Calculated properties

r²SCAN+rVV10 predicts that a surface Si atom (bonded to 4 Ni and Si, and to O of the adsorbate; 0.2 Å above the adsorbate-free surface's top heavy atom; one of 2 alike) beside reacted H2O2 (split into 2 × OH (on Si)) on clean (010)-oriented NiSi surface (Pnma convention, b shorter than a and c) (at a coverage of 0.89/nm²) (remark: the thin slab distorts; the surface is metastable, as it has a lower form; other products may be lower) has a smallest bonded Si–Ni distance of 2.27 angstrom, a longest Si–Ni bond length of 2.46 angstrom, a d(Si–Si) of 2.51 angstrom and a length of the Si-O bond to the adsorbed species of 1.64 angstrom.
HSE06 predicts that polar orthorhombic (Pca21) ZrO2 with Al on 6.25% of the cation sites, compensating vacancies on 1.56% of the O sites and uncompensated vacancies on 3.12% of the O sites (stress-free, one quasi-random Zr30Al2O61 cell, single domain, axis 1 the long one and 3 along the polarization as counted from fluorite) (remark: not checked against measurements) has an e33 of -0.95 C m⁻², an e31 of -0.90 C m⁻², an e32 of -1.11 C m⁻², an e15 of -0.12 C m⁻² and an e24 of 0.98 C m⁻².
r2SCAN predicts that vacancy-mediated F diffusion on the O sublattice in zinc(II) oxide (path: the lowest for long-range travel within one plane, charge +1) (remark: a rival form or path lies close; not checked against measurements) has a lowest principal component of the activation elastic dipole tensor, transition state minus the orientation average of the ground state (positive if the crystal expands) of 8.4 eV, a second-largest eigenvalue of the migration dipole tensor P_sad − ⟨P_gs⟩, ground state averaged over its orientations, positive sign for dilation of 9.8 eV and a highest principal value of the activation elastic dipole tensor (saddle point minus orientation-averaged ground state, positive for expansion) of 15.4 eV.
scalar-relativistic CCSD(T) gives the Zn + Tl system (two neutral atoms in free space) (lowest state found, referenced to the free atoms) (remark: not checked against measurements) an E_int at R = 0.8 Å of 519.7 eV, an E_int at R = 0.9 Å of 323.4 eV and an E_int at R = 1 Å of 206.2 eV.
HSE06 on r²SCAN+rVV10 geometries predicts that a free-standing (010) film of 4 cation layers cut from polar orthorhombic (Pca21) HfO2 (polar axis c, with 2 H2O taken up on each face per 26 Å² cell) (remark: not checked against measurements; sensitive to the arrangement of H; the k-mesh can miss a band edge) has an ionisation energy I (mean of top and bottom faces) of 8.10 eV, an E_vac − E_CBM averaged over both faces of 1.83 eV and a theoretical energy band gap (counting any surface states) of 6.27 eV.
r2SCAN predicts that an O atom (bonded to 2 In and 2 Ga; 2.71 Å from the defect) at an O vacancy holding one H (charge +1; as H on metal; the missing O was bonded to 3 In and 1 Ga; nearest metals Ga at 2.0 Å, In at 2.3 Å, In at 2.4 Å, In at 2.5 Å and In at 2.9 Å) in amorphous In-Ga-Zn-O (In:Ga:Zn = 3:1:1) (remark: such values missed their lab check; a learned potential made the glass) has a ¹⁷O NMR quadrupolar coupling parameter C_Q of 3.33 MHz and an EFG asymmetry parameter η of 0.71.
HSE06 ΔSCF on r²SCAN+rVV10 geometries predicts that a C atom (in C4F5; bonded to 2 F and C; 1.9 Å above the adsorbate-free surface's top heavy atom) of reacted hexafluorobutadiene (split into C4F5 (on Si) and F (on Si)) on (2×1)-reconstructed Si(100) surface with one Si–OH and one Si–H per dimer, all Si–OH on the same side of the row (at a coverage of 0.85/nm²) (remark: not checked against measurements; other products may be lower; less sure, as electrons probably drifted into a level that the hole pulls down) has a C 1s core-electron binding energy shift (ΔCEBE) relative to C bound to 2 F and C in an isolated C4F6 molecule of -2.29 eV.
r2SCAN predicts that a N–vacancy defect pair (N_O–V_O) in magnesia (charge -1, atom: Mg with 1 N at 2.05 Å and 4 O at 2.11 to 2.16 Å, 2.1 Å from the defect) (remark: leaves out electrons in basins with no nucleus) has a net Bader charge on Mg in the ground state of 1.62 e and a change in Mg Bader charge relative to the perfect crystal of -0.05 e.
RPBE//rev-vdW-DF2 gives SiH2CH3 on Cu(111) (remark: the same calculation in rev-vdW-DF2 missed its lab check) a ΔE_f (vs. CH4(g), SiH4(g), H2(g)) of 0.40 eV.
HISS predicts that V_O near the a-Al2O3/a-InGaZnO4 interface (z = 0.2 Å into a-InGaZnO4 (z = 0 at interface 1), bonding neighbors: 1 Al, 1 Ga, 1 Zn) (remark: one site in one model; one charge is only metastable; the glass itself may hold the carrier; a lower structure may be missing; the same calculation in HSE06 missed its lab check) has a trap energy E_T − E_V for the +2/+1 transition, with respect to the a-InGaZnO4 valence band of 3.95 eV.
r²SCAN + Boltzmann transport with a constant mean free path predicts that hcp hafnium (r2SCAN lattice parameters and atomic positions) (remark: not checked against measurements) has a transverse orbital magnetoresistance Δρ/ρ at Bλ = 100 T nm (averaged over three axes) of 0.36 %, a transverse orbital magnetoresistance Δρ/ρ at Bλ = 1000 T nm (averaged over three axes) of 20 %, a longitudinal orbital MR ratio [ρ(B) − ρ(0)]/ρ(0) at Bℓ = 100 T nm, three-axis mean of 0.090 % and a longitudinal orbital MR ratio [ρ(B) − ρ(0)]/ρ(0) at Bℓ = 1000 T nm, three-axis mean of 2.0 %.
ωB97M-V/SMD//B3LYP-D4 predicts that Si–N bond scission by H3PO4 in water for the SiH2(NH2)–NHSiH3 cluster model of H-rich SiN_x or polysilazane (3 additional explicit waters, etchant concentration 1 mol/L, associative mechanism, alternative to the lowest-energy path located) (remark: this method missed its lab check; ωB97M-V's Si-N barriers are far below those from measured etch rates) has a Δ‡G at 25 °C (greatest increase from the reactants or any preceding local minimum) of 36.9 kJ/mol.
HISS predicts that N occupying the oxygen site in amorphous 5:1:3 In-Ga-Zn oxide (remark: a learned potential made the glass; not checked against measurements, and a related check on crystals missed; the sites that gave a value needn't be typical) has a standard deviation over sites of the reaction energy for filling the O vacancy from ½N2 (charge 0 when empty, -1 when filled, Fermi level at the CBM) of 0.91 eV and a standard deviation over sites of the reaction energy for filling the O vacancy from ½N2 (charge +2 when empty, -1 when filled, Fermi level at the CBM) of 0.88 eV.
rev-vdW-DF2 predicts that the splitting of cyclo[CH(SiI)CHCHCHCH] into cyclo[CH(Si)CHCHCHCH] and atomic iodine on silicon-terminated MnP-type RhSi(011) (all species adsorbed, axes b < a < c) (remark: not checked against measurements) has an energy of reaction with all species adsorbed separately of 0.35 eV.
r²SCAN+rVV10 gives a Ga dangling bond (backed by two Sb and one O) near the interface of Al2O3 on Ga-terminated GaSb(001) (0.2 Å into the GaSb from interface 1, the upper cation-terminated (001) face of GaSb against Al2O3, total charge 0, reaction: Ga• + H2 → Ga-H + H) (remark: one path at one site in one model; the released atom ends up bonded, not free; not checked against measurements) a forward activation energy of 1.24 eV.
r2SCAN predicts that interstitial O atom at an intrinsic stacking fault (ISF) on (111) in platinum [Fm-3m] (remark: not checked against measurements) has an E_seg at the most favorable fault site, negative for attraction to the fault of -0.328 eV.
RPBE on r²SCAN+rVV10 geometries predicts that one Ta atom on suspended single-layer 1H-MoS2 with a vacancy cluster of one Mo plus its six nearest-neighbour S atoms (remark: the same calculation in r2SCAN+rVV10 missed its lab check; the empty opening is metastable) has an E_b at the lowest-energy site, relative to the free atom (positive = bound) of 9.30 eV, a transition-state energy for penetration relative to the free atom of -8.28 eV, an energy at the global minimum site vs. adatom on the pristine sheet of -6.99 eV and an energy difference between the penetration transition state and an adatom on the pristine sheet, positive if the transition state is higher of -5.97 eV.
r²SCAN+rVV10//rev-vdW-DF2 predicts that the H-transfer step from adsorbed CHNC(CH3)NC to the Co(0001) surface, CHNC(CH3)NC* → CNC(CH3)NC* + H* (remark: the same calculation in rev-vdW-DF2 missed its lab check) has an activation energy (E_a) relative to the adsorbed reactant state of 0.12 eV.
r²SCAN+rVV10 predicts that a single C adatom on monolayer MoS2 (remark: not checked against measurements; one such structure, met by chance) has a ΔE_ads relative to the free atom, after incorporation into or rearrangement of the surface of -4.429 eV.
r2SCAN predicts that Si substituting for Cu at the coincidence interface of Al-terminated θ-CuAl2(001) with O-terminated α-quartz SiO2(0001) (solute on an Cu site 2.2 Å from the interface, one per 1.08 nm², 3:5 cell match, 15° rotation, SiO2 strain 3.5% and -0.4%) (remark: not checked against measurements; an idealized interface, with no sites tried inside the SiO2; the partner has distorted) has an E_seg relative to a substitutional site in bulk CuAl2 (negative if bound) of 0.21 eV.
transition-state theory on rev-vdW-DF2//r²SCAN+rVV10 gives (diisopropylamino)silane adsorbed on a full inhibitor layer of aniline (bound by aniline → C6H6N* + ½ H2; 1.9 per nm²) on clean Ru(0001) surface (1.57 nm² supercell) (remark: not checked against measurements; with estimated vibrations) a molecular desorption activation energy from the local Arrhenius slope at 250 °C of 2.84 eV, a log10 k_des (k_des in s⁻¹) for desorption of the intact molecule at 150 °C of -15.8, a log10 k_des (k_des in s⁻¹) for desorption of the intact molecule at 250 °C of -9.3 and a log10 k_des (k_des in s⁻¹) for desorption of the intact molecule at 350 °C of -4.9.
ωB97M-V//PBE0-D3(BJ) gives the gas-phase reaction Pt(acac)2 + H2 → PtH(acac) + Hacac (acac: acetylacetonato) (remark: not checked against measurements) a reaction enthalpy ΔH_r at T = 298 K of 164.1 kJ/mol, a Gibbs free energy change of the reaction at 298 K and 1 bar of 132 kJ/mol, a Gibbs free energy change of the reaction at 500 K and 1 bar of 109 kJ/mol and a Gibbs free energy change of the reaction at 700 K and 1 bar of 88 kJ/mol.
LAK on r²SCAN geometries predicts that an In atom (bonded to 4 O; to 5 O without the defect; 2.44 Å from the defect) at an O vacancy holding two H (charge 0; as two H on metals; the missing O was bonded to 2 In and 1 Ga; nearest metals Ga at 1.7 Å, In at 2.0 Å, In at 2.4 Å, Ga at 3.3 Å and Zn at 3.8 Å) in low-density amorphous structure of InGaZnO4 at 4.75 grams per cubic centimetre (remark: such values missed their lab check, which had only other elements; a learned potential made the glass) has a QCC C_Q for In-115 of -401 MHz.
B2GP-PLYP-D3(BJ)//ωB97X-D3(BJ) predicts that the gas-phase dissociative electron attachment e⁻ + CuCp(NCMe) → Cu(NCMe) + Cp⁻ (NCMe: acetonitrile) (remark: not checked against measurements) has a 0 K thermochemical threshold energy of 1.74 eV.